First-principles data

* Sc6WO12 (scandium tungsten oxide) [#148], -1.2% biaxial strain in the (0001) plane: MS0 calculated smallest direct gap 3.740 eV
* Mg3Cd2ZnO6 [P3m1]: M06-SX calculated band gap 1.54 eV
* YCuO3 (yttrium copper oxide) [#167], +1.6% biaxial strain in the (0001) plane: PBEsol+DMFT calculated band gap 0.00 eV
* In2SnS (indium tin sulfide) [#122]: r2SCAN volume 31.1 Å³/atom
* CuHg2GaSe4 (copper mercury gallium selenide) [#39]: HSE06 (remark: doubtful: it includes the strain energy of another functional's geometry) energy relative to the I-4 order 7.680 meV/atom
* GdMn2Si2 [I4/mmm], +1.6% biaxial strain in the (001) plane, other dimensions held: PBEsol mean distance to the nearest neighbour 2.493 Å, shortest distance from Si to its first shell of neighbours 2.356 Å, longest distance from Si to its first shell of neighbours 2.516 Å
* Pt-Zn compound PtZn [#59]: PBEsol density 15.11 g/cm³, mean distance to the nearest neighbour 2.600 Å, lattice constant a 2.816 Å, lattice constant b 4.546 Å, lattice constant c 4.473 Å, mean distance from the Zn site to its 12 nearest neighbours 2.728 Å
* Ti-Pd-Cu compound Ti4PdCu [#123]: r2SCAN volume 15.6 Å³/atom